Computed values

3R-ZnIn2S4 / r2SCAN+D3(BJ) / lattice parameter along the a axis: 3.873 Å / c-axis lattice parameter: 36.64 Å / ρ: 4.429 g/cc / mean nearest-neighbour distance: 2.436 Å; vs experimental value: a = 3.85, c = 37.06 Å (triply primitive hexagonal cell), density 4.38 g/cm³ ((III)a layered polytype)